Computed values

Compound  Space group  Case  Method  Remark  Result
Hf  P6_3/mmc, hexagonal  bound vacancy–nitrogen pair, exposed to N2 gas at 1 bar, equilibrium vacancy population, compound formation suppressed  DFT (r2SCAN)  not checked against measurements; a site further from the vacancy may bind it more; beyond the dilute limit, so only a formal value  log₁₀ solubility of N (N/host atomic ratio) at 100 °C 13.5; log₁₀ solubility of N (N/host atomic ratio) at 400 °C 5.9; log₁₀ solubility of N (N/host atomic ratio) at 800 °C 2.4
the gas-phase reaction Ge2H6 + NH3 → GeH2(GeH3)(NH2) + H2  -  -  PBE0-D3(BJ)  -  imaginary frequency of the transition state (absolute value) 956 cm^-1; dTS(N-H), breaking bond 1.134 Å; dTS(Ge-H), breaking bond 2.178 Å; transition-state H-H bond length (bond being formed) 1.272 Å; transition-state Ge-N bond length (bond being formed) 1.996 Å
amorphous InGaZnO4 (cooled at 270 K/ps)  -  In atom (with a share of the trapped electrons; neighbours O at 2.13 and 2.27 Å; H at 2.34 Å; nearest metal Zn at 2.58 Å; 2.34 Å from the defect) at an O vacancy holding one H (charge -1; as H on metal; the missing O was bonded to 2 In and 2 Zn; nearest metals Zn at 1.7 Å, Zn at 1.9 Å, In at 2.7 Å, In at 2.7 Å and Ga at 3.2 Å)  LAK ΔSCF on r2SCAN geometries  not checked against measurements; a learned potential made the glass; metals trap two of the electrons, and in HSE06 such forms are almost never as stable as charge +1; includes a lasting rearrangement of the glass; without the cell's charged background, about 0.2 eV higher per unit of positive charge  EB(In 3d) − ⟨EB(In 3d, defect-free film)⟩ 0.32 eV
SiI2OH adsorbed on the Si-terminated (112) surface of tetragonal WSi2  -  -  rev-vdW-DF2  some starts fell apart, so it may be short-lived  d(Si_ads–W_surf), shortest 2.47 Å; minimum Si(ads)-Si(surf) bond distance 2.79 Å; d(I_ads–Si_surf), shortest 2.68 Å; intra-adsorbate O–H bond length 0.98 Å; intra-adsorbate O–Si bond length 1.65 Å; maximum Si-I bond length within the adsorbate 2.77 Å
the gas-phase dissociative ionization e⁻ + HfF2(NH2) → HfF2 + NH2⁺ + 2 e⁻  -  -  B2GP-PLYP-D3(BJ)//ωB97X-D3(BJ)  not checked against measurements; the spin-orbit correction may lower a closed shell slightly too much  thermochemical threshold at 0 K 15.50 eV
freestanding ZrO2 membrane with (100) faces and 6 cation layers, derived from the monoclinic P21/c polymorph  -  F substituted for O at 2 F per O, 2 O replaced per 28 Å² on each face  PBEsol on r2SCAN+rVV10 geometries  not checked against measurements  surface energy γ (mean of both faces, relative to the crystal and free HF and H2O at 0 K) -0.8 J/m²; ΔE vs. bulk m-phase (P21/c) and free HF and H2O at 0 K -223.7 meV per cation; substitution energy per O replaced with 2 F, relative to the clean slab, with HF as reactant and H2O as by-product (negative if exothermic) -2.051 eV; vacuum-level difference ΔE_vac between the two sides (absolute value) 0.00 eV
β-Si3N4(0001) with 6.0 NH2 and 6.0 NH per nm²  -  band of the N-H stretch of weakly hydrogen-bonded NH2 bonded to Hf and Si (one mode per cell) at the reacting site before the step N-HfCl3* + NH3 → N-HfCl2(NH2)* + HCl (earlier: HfCl4 binds at N-H and loses Cl as HCl), 1.5 nm² cell  r2SCAN+rVV10  such values missed their lab check in r2SCAN+rVV10; rough for a hydrogen-bonded group  ν_anh (Morse estimate) 3144 cm^-1
H-Ge(111) surface with each top Ge atom singly terminated  -  etch step (*Ge)3GeH + H2O(g) → (*Ge)3Ge(OH) + H2(g) (H2O replacing H), supercell cross-section 1.25 nm²  r2SCAN+rVV10  -  outward dipole moment of the cell at the TS relative to the unreacted surface 0.01 e Å; transition-state Hirshfeld charge of the reacting germanium atom 0.15 e; transition-state Hirshfeld charge of the reacting oxygen atom -0.23 e; outward surface dipole change per cell from before to after the step, with any gas-phase product removed -0.05 e Å